DFT results

Within MACE-MPA-0 (machine-learned potential), Br5 Cl1 In1 Sr2 Tl1 in P1, #1 is found to have an aggregate shear-wave velocity V_S of 1.181 km/s and a Debye temperature derived from elastic moduli of 116.0 K.

As2 Ga3 In2 P3 in R3m, #160 (+1% biaxial strain in the (11-20) plane) was studied in hybrid DFT (HSE06), where its average volume per atom equals 23.8 A^3/atom.

Within rigid-ion Morse (force field), Ge1 O4 Sn1 in Pmmm, #47 (+4.5% uniaxial strain along [100]) is found to have a softest optical mode frequency at q = 0 (negative if unstable) of -63.34 cm^-1.

Within TPSS, Al6 Ni1 Pt1 Rh4 in I4/mmm, #139 (remark: doubtful: it includes the strain energy of another functional's geometry) is found to have a ΔE_f of -0.98 eV/atom.

Within DFT (r2SCAN), Ca1 Ru2 S6 in P-31m, #162 is found to have an average volume per atom of 18.3 A^3/atom.

Within hybrid DFT (HSE06), Ba2IrPdO6 in Fm-3m (on the lattice of Ba2IrNiO6) (remark: doubtful) is found to have a calculated band-gap energy of 0.65 eV.

Within MACE-MPA-0 (machine-learned potential), Mg1 N2 V1 in R-3m, #166 is found to have a softest optical mode frequency at q = 0 (negative if unstable) of -54.33 cm^-1.

Within hybrid DFT (HSE06), S1 Se1 Te2 Zn4 in P3m1, #156 is found to have a calculated smallest direct gap of 1.350 eV and a hole effective mass (harmonic mean over directions) of 0.310 m_0.

Within DFT-PBEsol, Be2Mg3Se5 in R3m is found to have an average volume per atom of 22.2 A^3/atom.

SrMn2C2 in I4/mmm was studied in hybrid DFT (HSE06), where its B_0 equals 117 GPa.

Cu2 La1 Zn2 in I4/mmm, #139 (+1% biaxial strain in the (110) plane) was studied in DFT-PBEsol (remark: without LO-TO splitting), where its top zone-centre optical mode equals 198 cm^-1.

Within AM05+U, Mg4 Se2 Te3 Zn1 in R3m, #160 is found to have an average volume per atom of 29.7 A^3/atom.